With r2SCAN+rVV10//rev-vdW-DF2, we obtain for the reaction AlH(CH3)2* → AlH(CH3)* + CH3* on Al-terminated θ-CuAl2(001) precovered with 2.2 dmap per nm² (1.83 nm² cell, dmap: 1-dimethylamino-2-propoxide) (remark: this method puts whole depositions too far uphill; the layer rearranges into a higher form than its reference, and a lower one may exist; the surface itself rearranges) a reaction energy (each species adsorbed separately) of -0.30 eV.

Calculations on a C atom (in C7H12HfNO; bonded to H, 2 C and Hf; one of 5 alike) of the adsorbed product of the step O-Hf(C5H5)(NMe2)2* + H2O → O-Hf(C5H5)(NMe2)(OH)* + HNMe2 (earlier: HfCp(NMe2)3 binds at O-H and loses NMe2 as HNMe2) on a-HfO2 (6.7 OH/nm²) (coverage 0.84 per nm²) with HSE06 ΔSCF on r2SCAN+rVV10 geometries (remark: not checked against measurements; one small patch, and a learned potential made the glass; the product may have lower forms) yield a core-level C 1s binding-energy shift (relative to C bonded to H, 2 C and Hf in gaseous HfCp(NMe2)3) of -0.63 eV.

Calculations on the cleavage by aqueous HF of the P–O bond in the PSG cluster model PO(OH)2-OSi(OH)3 (3 further explicit waters, etchant at 1 mol/L, associative path) with PBE0-D3(BJ)/SMD//B3LYP-D4 (remark: this method missed its lab check) yield a log10 of the Eyring rate per bond in s⁻¹ (25 °C, 1 mol/L of etchant) of -8.6.

Calculations on a single Na adatom on bare anatase TiO2(101) with transition-state theory on HSE06//r2SCAN+rVV10 with r2SCAN+rVV10's prefactor (remark: the same calculation in r2SCAN+rVV10 missed its lab check on barriers; the program warned about an electronic state) yield a rate per path of hopping in the second easiest direction (25 °C) of 3.4e-05 s⁻¹, a rate per path of hopping in the second easiest direction (100 °C) of 0.10 s⁻¹, a rate per path of hopping in the second easiest direction (250 °C) of 1000 s⁻¹ and a rate per path of hopping in the second easiest direction (400 °C) of 160000 s⁻¹.

With optB88-vdW//rev-vdW-DF2, we obtain for the reaction Al(CH3)3Cl* + ZrCl3* → Al(CH3)2Cl* + Zr(CH3)Cl3* on Al-terminated D023-ZrAl3(110) (remark: this method puts whole depositions too far uphill) a reaction energy (each species adsorbed separately) of -1.04 eV.

With rev-vdW-DF2, we obtain for the band of the symmetric N-H stretch of hydrogen-bonded NH2 bonded to Si (one mode per cell) at the reacting site after the step N-H* + RuCp2 → N-Ru(C5H5)* + CpH on β-Si3N4(0001) surface terminated with 6.0 NH2 and 6.0 NH per nm² (1.5 nm² cell) (remark: not checked against measurements; the product may have lower forms) an infrared intensity (per cell, field normal to the surface) of 0.9 km/mol.

Calculations on the dissociation of adsorbed NH3 into NH2* and H* on Ru(10-15) carrying 0.6 p-cymene per nm² (1.69 nm² cell, cymene: p-cymene) with optB88-vdW//rev-vdW-DF2 (remark: the same calculation in rev-vdW-DF2 missed its lab check on clean surfaces' barriers; the barrier may be too high, as the path starts above the reactants' lowest state; the search may have missed a lower arrangement of the layer; any barrier to entering the layer is left out) yield an energy of the transition state relative to the gas-phase reactant of -0.34 eV.

With PBE0-D3(BJ)/SMD//B3LYP-D4, we obtain for the aqueous cleavage of the Si-O bond of SiH(GeH3)2-OH (a cluster model of SiGe) by H3PO4 (3 further explicit waters, etchant at 1 mol/L, direct path with no adduct) (remark: this method missed its lab check; the change with temperature is unreliable) a log10 of the Eyring rate per bond in s⁻¹ (80 °C, 1 mol/L of etchant) of 2.9 and a log10 of the Eyring rate per bond in s⁻¹ (160 °C, 1 mol/L of etchant) of 2.9.